{"compound": "LaScSn6", "space_group": "P4/mmm", "method": "r²SCAN", "average Bader volume of La [Å3]": 22.9, "average Bader volume of Sc [Å3]": 13.5, "average Bader volume of Sn [Å3]": 28.6}
{"compound": "SrRu2P2", "space_group": "I4/mmm", "method": "HSE", "computed electronic band gap [eV]": 0.00}
{"compound": "Nb3Pt4Al2", "space_group": "C2/m", "method": "r²SCAN", "volume per atom [Å³ per atom]": 15.7}
{"compound": "Sr2Zn4InAl3", "space_group": "P-4m2", "method": "r²SCAN", "remark": "metallic, and in good metals electrons carry most of the heat", "K/G": 1.65, "compressional wave velocity [km s⁻¹]": 4.58, "transverse elastic wave velocity v_t [km s⁻¹]": 2.65, "mean acoustic wave velocity [km s⁻¹]": 2.94, "Debye temperature T_D [K]": 316, "minimum lattice thermal conductivity [W/(m K)]": 0.71}
{"compound": "Y3Mg7Cu2", "space_group": "R-3m", "method": "r²SCAN", "D_calc [g/cm^3]": 3.39}
{"compound": "Ni4GaSb12", "space_group": "Im-3", "method": "r²SCAN", "volume per atom [Å³ per atom]": 23.1}
{"compound": "Tl2SnTeSe", "space_group": "P21/m", "method": "r2SCAN+rVV10", "CIELAB lightness L*": 74, "a* (CIELAB colour)": -1, "b* coordinate in CIELAB colour space": -2, "C*": 2}
{"compound": "BaSrCuGeSi2", "space_group": "Fmmm", "method": "r²SCAN", "bulk modulus B_0 [GPa]": 60}
{"compound": "FeCuAl2", "space_group": "P4/mmm", "method": "r²SCAN", "bulk modulus B_0 [GPa]": 136}
{"compound": "Tl3OBr", "space_group": "P63/mmc", "method": "r2SCAN + SOC", "VB spin splitting [meV]": 0.00, "valence-band spin-splitting strength α_v [eV Å]": 0.00, "spin-splitting energy ΔE (CB) [meV]": 0.00, "spin-splitting coefficient α for conduction electrons [eV Å]": 0.00}
{"compound": "Hf2ON2", "space_group": "P1", "method": "r²SCAN", "second-order elastic constant C24 [GPa]": -3.1, "second-order elastic constant C25 [GPa]": -1.5, "second-order elastic constant C26 [GPa]": -8.2, "second-order elastic constant C34 [GPa]": -0.1, "second-order elastic constant C35 [GPa]": 1.4, "second-order elastic constant C36 [GPa]": 9.0}
{"compound": "W3MnB4", "space_group": "Pmm2", "method": "r²SCAN", "bulk resistivity times mean free path along the axis where the product is largest [×10⁻¹⁶ Ω m²]": 16.0, "charge-current spin polarization P_j [%]": -21}
{"compound": "Y(CO3)2", "space_group": "I-42d", "method": "HSE", "magnitude of the largest O magnetic moment within atomic spheres [μB]": 0.14}
{"compound": "Ca2NiAuN", "space_group": "P4/mmm", "method": "r²SCAN", "average Bader volume of Ca [Å3]": 13.0, "average Bader volume of Ni [Å3]": 17.2, "average Bader volume of Au [Å3]": 32.5, "average Bader volume of N [Å3]": 13.8}
{"compound": "half-Heusler HfPtSn", "method": "r²SCAN", "energy above the convex hull [meV/atom]": 0.0, "atomisation energy per atom [eV per atom]": 6.19, "D_calc [g/cm^3]": 12.81, "SOC-corrected formation energy [eV per atom]": -1.087}
{"compound": "Be2Te7Cl6", "space_group": "Pnnm", "method": "r2SCAN+rVV10", "Te 5s orbital occupancy per atom": 1.9, "occupied Te 5s band center relative to the valence band maximum [eV]": -10.91, "Te 5p orbital occupancy per atom": 3.8, "occupied Te 5p band center relative to the valence band maximum [eV]": -2.63, "Cl 3p orbital occupancy per atom": 5.4, "occupied Cl 3p band center relative to the valence band maximum [eV]": -2.99}
{"compound": "Sr4SnSe5", "space_group": "I4", "method": "r2SCAN+rVV10", "computed SOC-corrected minimum direct gap [eV]": 2.18}
{"compound": "RbTl2TaBr8", "space_group": "P2/m", "method": "r2SCAN+rVV10", "enthalpy of formation [eV per atom]": -1.13}
{"compound": "ZnSb2F12", "space_group": "P-1", "method": "r2SCAN+rVV10", "average Bader volume of Zn [Å3]": 8.4, "average Bader volume of Sb [Å3]": 8.3, "average Bader volume of F [Å3]": 13.8}
{"compound": "La2Pd5Ge2", "space_group": "P4/mmm", "method": "r²SCAN", "hyperbolic bandwidth [eV]": 0.00, "mean imaginary part of the interband dielectric function from 800 to 2500 nm": 27}
{"compound": "Li2YbGeO2S2", "space_group": "C2", "method": "r²SCAN", "average Bader volume of Li [Å3]": 3.4, "average Bader volume of Yb [Å3]": 16.8, "average Bader volume of Ge [Å3]": 10.2, "average Bader volume of O [Å3]": 17.0, "average Bader volume of S [Å3]": 28.7}
{"compound": "Sr2AuO2Cl", "space_group": "R-3m", "method": "r²SCAN", "ab-plane hole mass [m_e]": 6.8}
{"compound": "CaCoH3", "space_group": "Pm-3m", "method": "r²SCAN", "total magnetic moment per atom [Bohr magnetons per atom]": 0.00}
{"compound": "Sc8C3O3N", "space_group": "R-3m", "method": "r²SCAN", "principal EFG component V_zz at the N site [×10²¹ V/m²]": 0.66, "η of the EFG at N": 0.00, "N quadrupolar coupling constant C_Q (absolute value) [MHz]": 0.327, "highest nuclear quadrupole resonance frequency of nitrogen [MHz]": 0.245}
{"compound": "Fe3OF5", "space_group": "Pmn21", "method": "r2SCAN+U shifted to the HSE06 gap", "index of refraction for a-polarized light (589 nm)": 1.97, "RI at 589 nm (along b)": 1.75, "n (E ∥ c, λ = 589 nm)": 1.76}
{"compound": "Au2Al", "space_group": "Cmc21", "method": "r²SCAN", "unscreened Drude plasma energy [eV]": 3.82, "lowest of the three principal unscreened plasma energies [eV]": 3.50, "localised surface plasmon Q factor (−ε_1/ε_2) for 633 nm light": 0.52, "absorptance averaged over the solar spectrum in the opaque limit [%]": 29, "daylight transmittance of a 10 nm film [%]": 13, "hyperbolic bandwidth [eV]": 0.00}
{"compound": "Hf3IrCu2Al3", "space_group": "P-62m", "method": "r²SCAN", "mean imaginary part of the interband dielectric function from 800 to 2500 nm": 29}
{"compound": "La3IrPd", "space_group": "C2/m", "method": "r²SCAN", "average Bader volume of La [Å3]": 29.0, "average Bader volume of Ir [Å3]": 34.5, "average Bader volume of Pd [Å3]": 33.7}
{"compound": "NiAuGa4", "space_group": "P4/mmm", "method": "r²SCAN", "interband ε_2 at 3 eV": 18, "interband ε_2 at 5 eV": 6.3}
{"compound": "LiPbNpBr6", "space_group": "P-31c", "method": "r2SCAN+U", "NN Li–Br separation [Å]": 2.78, "NN Np–Br separation [Å]": 2.91, "NN Pb–Br separation [Å]": 3.05}
{"compound": "LiCu2Se2", "space_group": "P-3m1", "method": "r²SCAN", "CIELAB lightness L*": 39, "a* (CIELAB colour)": 10, "b* coordinate in CIELAB colour space": -10, "C*": 14}
{"compound": "Sr8IrGa2", "space_group": "C2/m", "method": "r²SCAN", "volume per atom [Å³ per atom]": 36.2}